gas-phase reaction AlI3 + H2S → AlI2(SH) + HI by PBE0-D3(BJ) (remark: not checked against measurements; the saddle lies below the separated products; the barrier from the reactants' complex may be much higher) → single-step enthalpy barrier at 298 K from separated reactants 5.1 kJ/mol, activation entropy at 298 K and 1 bar for a single step, relative to separated reactants -135 J/(mol K)
dissociation of adsorbed SiH2F2 into adsorbed SiH2F and an adsorbed F atom on Ni-terminated δ-Ni2Si(100) (axes b < a < c) by RPBE//rev-vdW-DF2 (remark: not checked against measurements) → reaction energy relative to isolated adsorbed species, without coadsorbate interactions 0.50 eV
bare Si(100), with buckled dimers (p(2×2)), etch step F2(g) → 2 F (each on 1 Si) (F2 breaking its F-F bond), 1.18 nm² cell by r2SCAN+rVV10 (remark: not checked against measurements; no saddle was found) → forward barrier from the starting geometry of the path 0.00 eV
amorphous Si3N4 with 4.3 NH2 and 4.3 NH per nm², reaction N-H* + HfCl4 → N-HfCl3* + HCl at a full inhibitor layer of butyltrihydroxysilane (bound by Si(nBu)(OH)3 + NH2* → SiC4H11O3* + NH3; 3.4 per nm²), less one molecule per cell,, 1.16 nm² cell by rev-vdW-DF2//r2SCAN+rVV10 (remark: not checked against measurements; its edge-sharing tetrahedra may be unusually reactive; one patch of a glass that a learned potential made; the reference layer relaxed to a lower form; the slab has a lower form) → reaction energy from the separated reactants to the adsorbed products 0.19 eV
monoclinic Ga2O3, nearest-neighbor C_O–H_i pair, lowest-energy configuration for each charge state by HSE06 hybrid DFT (remark: its two charges lie on unlike sites or axes; not checked against measurements) → ε(+1/-1) − E_v 2.63 eV, pressure derivative of the (+1/-1) level position above the valence-band maximum -1 meV/GPa, rate of change with pressure of E_C − E_T for the (+1/-1) level 47 meV/GPa
Zr–O cleavage reaction Zr(OH)3–OSi(OH)3 + H2O2 in water (zirconium silicate cluster model, O–O bond unbroken), with 3 extra explicit water molecules and 1 M etchant, route where the new group first attaches to the metal by ωB97M-V/SMD//B3LYP-D4 (remark: this method missed its lab check; the metal has fewer neighbors than in many solids, so may react far more easily than its film; the metal may hold too few waters; ωB97M-V's barriers on metals are below measured ones; forms with a further bridge, which can be much lower, were left out) → ΔG‡ at 25 °C (maximum rise in G from the reactants or any prior minimum) 45.3 kJ/mol, log10 of the per-bond transition state theory rate in s⁻¹ at 25 °C in 1 M etchant 4.9
InGaZnO4 (amorphous, low density, 5.24 g/cm³), O atom (bonded to 3 In; 3.19 Å from the defect) at an O vacancy holding one H (charge +1; as H on metal; the missing O was bonded to 1 In, 1 Ga and 1 Zn; nearest metals Zn at 1.9 Å, In at 2.2 Å, Zn at 2.7 Å, Ga at 2.9 Å and In at 3.2 Å) by HSE06 on r2SCAN geometries (remark: such values missed their lab check; a learned potential made the glass) → ¹⁷O quadrupole coupling constant (C_Q) -5.18 MHz
RuAl(110) (clean surface), C atom (in C4H10AlO; bonded to H, O and 2 C) of reacted AlMe2(OiPr) (split into C4H10AlO (on Al and Ru) and CH3 (on Ru)), adsorbate coverage of 1.00 per nm² by PBEsol ΔSCF on r2SCAN+rVV10 geometries (remark: its lab check passed, but had no case like this; other products may be lower) → E_B(C 1s) (E_F = 0, calibrated to one experimental line) 286.63 eV
bare (0001)-oriented cobalt surface, surface Co atom (bonded to 9 Co, and to C of the adsorbate; 0.1 Å above the adsorbate-free surface's top heavy atom; one of 5 alike) beside the adsorbed product of the step Ru(dmbd)(CO)3 → Ru(dmbd)(CO)2* + CO* (dmbd = 2,3-dimethylbutadiene), adsorbate coverage of 1.19 per nm² by r2SCAN ΔSCF on r2SCAN+rVV10 geometries (remark: its lab check passed, but had no case like this; its calibration, in a metal, may not carry over; the product may have lower forms; about the mean of a spin-split line) → E_B(Co 2p3/2) (E_F = 0, calibrated to one experimental line) 778.31 eV
amorphous In2O3, O atom (bonded to 3 In; 3.32 Å from the defect) at an O vacancy holding one H (charge +1; as H on metal; the missing O was bonded to 3 In; nearest metals In at 1.6 Å, In at 2.2 Å, In at 2.4 Å, In at 3.1 Å and In at 3.8 Å) by LAK on r2SCAN geometries (remark: such values missed their lab check; a learned potential made the glass; includes a lasting rearrangement of the glass) → ¹⁷O quadrupole coupling constant (C_Q) 4.75 MHz
SiCl4 adsorbed on bare amorphous HfO2, coverage 0.84 per nm², reacted: split into SiCl2 (on O) and 2 × Cl (on Hf), 2 Si-Cl bonds opened by r2SCAN+rVV10 (remark: not checked against measurements; one small patch, and a learned potential made the glass; other products may be lower) → energy of reactive adsorption from the gas phase, negative for exothermic adsorption -3.28 eV
6-atom Cu cluster on bare hexagonal La2O3(0001), lowest-energy isomer identified, without surface reaction by HSE06+D3(BJ)//r2SCAN+rVV10 (remark: the same calculation in r2SCAN+rVV10 missed its lab check) → energy gain per atom on clustering of isolated adatoms (positive if clustering is favorable) 1.30 eV, per-atom atomization energy of the supported cluster, to free atoms and the bare surface 2.41 eV, splitting energy into 4-atom + 2-atom adsorbed clusters 1.87 eV
bare TiN(100), ordered monolayer of the phosphonic acid C12H11O3P (R-PO(OH)2 → RPO3H* + ½ H2, R = biphenyl-4-yl) by optB88-vdW on rev-vdW-DF2 geometries (remark: this kind of calculation missed its lab check) → most favourable monolayer density in terms of energy per molecule (of 3.2, 3.74 and 4.48) 3.74 molecules/nm²
zinc-blende SiC, point defect Ge_C by DD-RSH-CAM → no-phonon line energy for electron trapping by the defect in charge state +1 1.84 eV, relaxation energy E_rel (electron capture, initial charge +1) 0.37 eV, average vibrational quantum for electron capture by a centre of charge +1 84 meV, lower bound on the Huang–Rhys factor S for electron capture in charge state +1 4.4, classical barrier for nonradiative electron capture in the +1 charge state 1.46 eV, emission peak energy for radiative electron capture in charge state +1 1.47 eV
RhAl (space group Pm-3m, #221), random substitution of rhodium by ruthenium, defect-to-lattice-site ratio 6.1:100, corresponding to 12% of the rhodium positions by LDA on PBEsol geometries → Fermi-level DOS per atom 0.14 states/(eV atom)
α-cristobalite SiO2(101) with 4.9 single silanols per nm², reaction O-H* + Mo(NMe2)4 → O-Mo(NMe2)3* + HNMe2 (first ligand exchange), 1.63 nm² cell by r2SCAN+rVV10 (remark: not checked against measurements) → energy of adsorption before reaction, with negative values for bound states -0.97 eV, E_rxn at the most stable site found (separated products vs. separated reactants) -1.06 eV
Ru (space group P63/mmc), adsorbed atomic H on the (0001) surface, unreconstructed, with the A step (close-packed, with a square microfacet), on the vicinal (01-19) surface with terraces 10.5 Å wide on average, between A and B steps in turn, one H per 8.1 Å of step, with H in the terrace's middle, in an hcp hollow, bonded to 3 Ru of the terrace by DFT (PBEsol) (remark: converged only to about 0.04 eV) → work function change relative to the clean surface -0.04 eV
the reaction MoCp(CO)2(NO)* → MoCp(CO)2* + NO* on Mo(110) by rev-vdW-DF2 (remark: this method missed its lab check; an earlier saddle may be higher; it probably has a faster way to split) → forward barrier E_a,fwd, referenced to the adsorbed reactant 0.52 eV, E_TS − E(gas-phase reactant) -5.62 eV
amorphous In-Ga oxide (In:Ga = 2:1), 48 In atoms, defect-free, quenched sample 1 by r2SCAN meta-GGA (remark: not checked against measurements; a learned potential made the glass) → initial-state σ(ΔE_B) of In 1s across atoms 0.28 eV, lowest initial-state In 1s BE shift relative to the site average -0.67 eV, highest initial-state In 1s binding energy minus the mean for the same atoms 0.64 eV
PdAl (space group P2_13, #198), point defect Al_i by PBEsol + dilute-defect thermodynamics (remark: not checked against measurements) → effective E_f of the defect in stoichiometric material at low T 3.95 eV
the aqueous oxidation of the Si-Si bond of SiH2(OH)-SiH2F (a cluster model of silicon) by H2O2, 3 further explicit waters, etchant at 1 mol/L, multistep oxidation by ωB97M-V/SMD//B3LYP-D4 (remark: this method missed its lab check; in ωB97M-V/SMD it lies below a neighboring minimum, so is no barrier from that side) → Gibbs energy of activation for TS1 measured from the separated reactants (Si-O formation and H transfer, 25 °C) 31.6 kJ/mol
gaseous Ru(NMe2)2, name: bis(dimethylamido)ruthenium by B2GP-PLYP-D3(BJ)//ωB97X-D3(BJ) → electronic energy of the quintet relative to the triplet 0.40 eV
gas-phase dissociative electron attachment e⁻ + MgCl(OSiMe3) → MgCl + OSiMe3⁻ by PBE0-D3(BJ)//ωB97X-D3(BJ) (remark: not checked against measurements) → thermodynamic threshold (T = 0 K) 1.92 eV
HfF4 (bulk) (space group C2/c), etch reaction HfF4(s) + 2 pyridine(g) → HfF4(py)2(g) (py = pyridine) by r2SCAN+rVV10 → overall reaction energy, normalized per atom removed 0.45 eV
wurtzite AlN with 33.3% Yb on the cation sublattice, zero stress, single Al32Yb16N48 SQS, monodomain state by DFT-LDA (remark: not checked against measurements) → stiffness coefficient C11 275 GPa, stiffness coefficient C12 144 GPa, stiffness coefficient C13 133 GPa, stiffness coefficient C33 217 GPa, stiffness coefficient C44 84 GPa
SnO2 (P42/mnm) doped on the Sn site at an atomic ratio Nb/(Nb + Sn) = 3.12% (8.6×10²⁰ cm⁻³), neutral dopants on a regular lattice, r2SCAN cell of the dopant-free crystal, SOC off by LAK on r2SCAN geometries (remark: not checked against measurements; dopant states pin the Fermi level, so the carrier count is an estimate) → mean energy of the second-lowest majority-spin Nb d level in the conduction band (above the valence band edge) 4.43 eV, bottom of the second-lowest majority-spin Nb d level in the conduction band (above the valence band edge) 4.16 eV, top of the second-lowest majority-spin Nb d level in the conduction band (above the valence band edge) 4.58 eV, filling of the second-lowest majority-spin Nb d level in the conduction band 0.0 %, share on Nb of the second-lowest majority-spin Nb d level in the conduction band 71 %
Si3N4 on (001)-oriented Si, Si atom (bonded to 1 H at 1.52 Å and 4 N at 1.80 to 1.92 Å; bonded to the added H; 1.5 Å into the amorphous Si3N4 from the interface) at interstitial H (charge -1; 1.1 Å into the amorphous Si3N4 from the interface) in a stack by PBEsol ΔSCF on HSE06 geometries (remark: atoms' shifts narrowly missed their lab check; one small model of the interface; the frozen core made Si's shifts 12% too large in test molecules) → E_B(Si 2p, with defect) − E_B(Si 2p, same atom without defect) -1.07 eV, initial-state part of the defect-induced Si 2p BE shift (same atom, with vs. without the defect) -0.94 eV, ΔE_B^final(Si 2p), screening term only, vs. the same atom without the defect -0.13 eV
two H sitting in one O vacancy of amorphous In-Ga-Zn oxide having In:Ga:Zn = 5:1:6, site mean by HSE06 (relaxed in HSE06) + transition-state theory with r2SCAN prefactors (remark: a learned potential made the glass; not checked against measurements; a larger cell would probably lower r2SCAN's barrier at some sites) → log10 hop frequency per second over the lowest barrier taking two H bonded to metals to H2, charge 0, 100 °C -5.4, log10 hop frequency per second over the lowest barrier taking two H bonded to metals to H2, charge 0, 250 °C 0.0, log10 hop frequency per second over the lowest barrier taking two H bonded to metals to H2, charge 0, 400 °C 3.0
reaction Al(EtCp)(CH3)* → Al(EtCp)* + CH3* on Al/Ni-terminated NiAl(110) by r2SCAN+rVV10//rev-vdW-DF2 (remark: this method puts whole depositions too far uphill) → reaction energy relative to isolated adsorbed species, without coadsorbate interactions -0.36 eV
AlN(10-10) fully covered by OH on the top Al sites and H on the top N sites, one per site, reaction O-H* + SiMe3(NMe2) → O-SiMe3* + HNMe2 (first ligand exchange), 0.93 nm² supercell by HSE06-D3(BJ)//r2SCAN+rVV10 (remark: not checked against measurements) → energy of adsorption before reaction, with negative values for bound states -0.78 eV, E(separated products) − E(separated reactants) -1.03 eV, reaction energy from separated reactants to adsorbed products, before desorption -1.33 eV, energy needed to release the adsorbed product into the gas phase 0.30 eV
Si(OEt)4 adsorbed on bare Ir(111), coverage 0.98 × 10¹⁴ cm⁻², molecular state by rev-vdW-DF2 (remark: the same calculation in r2SCAN+rVV10 missed its lab check) → E_slab+ads − E_slab − E_ads,free -1.25 eV
CH3N(CH3)CH2C(CH3)(O)O* → CH3N(CH3)CHC(CH3)(O)O* + H* on Cu(111) by harmonic transition-state theory on r2SCAN+rVV10//rev-vdW-DF2 (remark: the same calculation in rev-vdW-DF2 missed its lab check on barriers) → log10(k_f/s⁻¹) at 200 °C 4.5, log10(k_f/s⁻¹) at 300 °C 6.3, log10(k_f/s⁻¹) at 400 °C 7.5, log10 of the reverse rate constant in s⁻¹ at 300 °C, per site at unit coverages 10.4